Calculated properties

With vdW-DF2, we obtain for H2Se adsorbed on bare Ir(111) (coverage 0.98 per nm², intact) (remark: at best metastable, as a reacted form is lower in r2SCAN+rVV10) a shortest bond from adsorbate Se to surface Ir of 2.58 Å.